Simulation summary

A Zn atom (bonded to 4 O; 2.63 Å from the defect) at interstitial H (charge -1; as H on metal; nearest metals Zn at 1.6 Å, In at 2.2 Å, Zn at 2.6 Å, Ga at 2.7 Å and Ga at 3.1 Å) in amorphous mixed oxide of indium, gallium and zinc in the atomic proportions 1:3:6 was studied in HSE06 on r2SCAN geometries (remark: such values missed their lab check; a learned potential made the glass; usually not the lowest form at this charge; includes a lasting rearrangement of the glass), where its electric quadrupole interaction constant C_Q(⁶⁷Zn) equals -24.8 MHz. the reaction Ni(CH2CHCH2)(Cp)* → Ni(Cp)* + CH2CHCH2* on Ni/Si-terminated NiSi(111) precovered with 2.6 N(CH3)2 per nm² (1.16 nm² cell) was studied in harmonic transition-state theory on rev-vdW-DF2 (remark: this method missed its lab check on clean surfaces' barriers; the barrier may be too high, as the path starts above the reactants' lowest state; the layer rearranges into a higher form than its reference, and a lower one may exist; any barrier to entering the layer is left out; may be too fast, as any rise to the separated fragments isn't counted), where its common logarithm of the reaction probability per surface collision from the gas phase at 300 °C, layer blocking not included equals -2.3. Se-doped InSb (F-43m, 2.3×10²⁰ cm⁻³, 1.56% of Sb sites substituted) (periodic array of neutral dopants, at the undoped r2SCAN+rVV10 lattice, no spin-orbit coupling) was studied in TASK on r2SCAN geometries (remark: not checked against measurements), where its no. of mobile electrons per dopant atom equals 1. Within harmonic transition-state theory on r2SCAN+rVV10//rev-vdW-DF2, CH3OH(ads) → CH3O(ads) + H(ads) on Ru(0001) with 1.3 nm⁻² of preadsorbed 2,3-dimethylbutadiene (1.59 nm² cell, dmbd: 2,3-dimethylbutadiene) (remark: the same calculation in rev-vdW-DF2 missed its lab check on clean surfaces' barriers; any barrier to entering the layer is left out) is found to have a common logarithm of the reaction probability per surface collision from the gas phase at 300 °C, layer blocking not included of -0.6. Within HSE, In at the Hf position (InHf) in o-HfO2 (space group Pca2_1) (net spin 2 μB at charge +1 and 1 μB at charge 0) (remark: the same atoms are lower as another defect; such energies were too low in their lab check) is found to have a vertical emission energy for recombination of a conduction band electron with the defect in charge state +1 of 4.30 eV and a vertical photoionisation energy for hole release from charge state +1 of 1.78 eV. Au at a substitutional site paired with In at a substitutional site (AuSi–InSi) in Si-I (charge +1, spin 1/2, about Cs symmetry, nucleus: Si with 3 Si at 2.33 to 2.35 Å and 1 In at 2.54 Å, 6.27 Å from the atom with the most spin) was studied in DD-PBE0 on HSE06 geometries (remark: the isotropic part lacks core polarization), where its ²⁹Si isotropic hf coupling (A_xx + A_yy + A_zz)/3 equals -11.9 MHz and its axial component b of the ²⁹Si hyperfine tensor (A∥ = a + 2b) equals -7.06 MHz. Within r²SCAN, B at the Si position paired with interstitial Cu (B_{Si}–Cu_{i}) in α-quartz SiO2 (space group P3_221) (charge 0) (remark: such values missed their lab check) is found to have a Si 2p binding energy shift relative to defect-free bulk in the initial-state approximation (single atom 3.7 Å from the defect centre) of -0.36 eV, a Si 2p binding energy shift relative to defect-free bulk in the initial-state approximation (single atom 4.1 Å from the defect centre) of 0.62 eV and an O 1s binding energy shift relative to defect-free bulk in the initial-state approximation (single atom 5.1 Å from the defect centre) of 0.34 eV. Si dangling bond back-bonded to two Si and one O near the interface of the HfO2/SiO2/Si(001) stack (0.6 Å into the Si from interface 1, the upper (001) face of Si against SiO2, total charge 0, reaction: Si• + HF → Si-F + H) was studied in r2SCAN+rVV10 (remark: one path at one site in one model; not checked against measurements), where its reaction energy for infinitely separated reactants and products equals -0.21 eV.